trigonal WSi2C3 in P3m1, neutral vacancy on the C sublattice (VC) (next to 4 Si), 24-atom cell, from the pure elements by SevenNet-l3i5 (machine-learned potential) -> energy of formation 3.0 eV
tetragonal LaVO4 in I41/a, Cl substituting for O (Cl_O), 6.25% Cl by HSE06 hybrid DFT -> lattice parameter a 5.283 Å, length of lattice vector c 12.02 Å, mean distance between the dopant and the closest atom 2.400 Å, volume change per atom 4.430 %
cubic Ni3Sb in Pm-3m, (111) face, 6.4 Å film by DFT (PBEsol) -> specific surface energy 1.4 J m⁻²
orthorhombic Ni3Ag5 in Cmmm by EAM (force field) -> B0 121 GPa